Computed values

When a neutral V_Te center in Nb5Te (#65) (24-atom host supercell) is calculated with SCAN, the electronic density of states near the Fermi level (within about 0.4 eV) is 0.901 states/eV per atom.
We ran optB86b-vdW on a neutral Sn-on-Ag antisite (site 1 of 2) in Ag6InSn (P-6m2) (24-atom cell) (remark: doubtful) and found that its electronic density of states near the Fermi level (within about 0.4 eV) is 0.304 states/eV per atom.
We ran HISS on a neutral Pd_i center in SrPd2Bi (#166) (32-atom host supercell) and found that its electronic density of states near the Fermi level (within about 0.4 eV) is 0.323 states/eV per atom.
We ran DFT (PBEsol) on Cd2OS (#36) and found that its electronic density of states near the Fermi level (within about 0.4 eV) is 0.087 states/eV per atom.
When a K_Ba center in BaPdAuGe2 (#67) (sublattice concentration 1/6) is calculated with r2SCAN meta-GGA, the electronic density of states near the Fermi level (within about 0.4 eV) is 0.477 states/eV per atom.
We ran r2SCAN+rVV10 on a Pt_Cu center in Pd3CuGa2 (#123) (sublattice concentration 1/4) and found that its electronic density of states near the Fermi level (within about 0.4 eV) is 0.327 states/eV per atom.
When Ta3Nb4C7 (#166) is calculated with DFT (PBEsol), the electronic density of states near the Fermi level (within about 0.4 eV) is 0.335 states/eV per atom.
We ran HSE06 hybrid DFT on Sc3HfPd4 (R-3m) and found that its electronic density of states near the Fermi level (within about 0.4 eV) is 0.520 states/eV per atom.
When Ca2ZnNSb (#123) is calculated with sX-LDA, the electronic density of states near the Fermi level (within about 0.4 eV) is 0.087 states/eV per atom.
When MgAgBi (#129) is calculated with DFT-LDA, the electronic density of states near the Fermi level (within about 0.4 eV) is 0.259 states/eV per atom.
We ran DFT (PBEsol) on a neutral V_Eu center in RbEuO2 (#166) (28-atom host supercell) and found that its electronic density of states near the Fermi level (within about 0.4 eV) is 0.893 states/eV per atom, its spin polarization ratio near the Fermi energy is 99.93 %, its total spin magnetic moment of the cell is 33 μB and its largest on-site spin moment is 5.902 μB.
We ran BLYP on Nb5Pt3O (#193) and found that its electronic density of states near the Fermi level (within about 0.4 eV) is 0.759 states/eV per atom.
When Ta2Nb3CN4 (#187) is calculated with r2SCAN meta-GGA, the electronic density of states near the Fermi level (within about 0.4 eV) is 0.304 states/eV per atom.
When a B_S center (site 1 of 2) in Sc8P3S4O (#166) (sublattice concentration 1/8) is calculated with r2SCAN meta-GGA, the electronic density of states near the Fermi level (within about 0.4 eV) is 0.352 states/eV per atom.
When Ba2CaPt7Al2 (#166) is calculated with TM, the electronic density of states near the Fermi level (within about 0.4 eV) is 0.380 states/eV per atom.
We ran DFT (PBEsol) on Zr4PtGa (#124) and found that its electronic density of states near the Fermi level (within about 0.4 eV) is 1.211 states/eV per atom.